At the mBEEF level, WPdNi$_{4}$ (#216) shows a formation energy of -0.04 eV atom⁻¹.